Task: estimate the PBEsol+DMFT result for Co₇Ag [Cm, no. 8].
Answer: computed band gap E_g 0.0 eV

Q: What does r²SCAN give for neutral V(Zr) in Hf₃Zr₃PdSb₂ [P31m, no. 157] (27-atom supercell)?
A: The density of electronic states g(E) within roughly 0.4 eV on either side of the Fermi level is 0.750 states/eV per atom.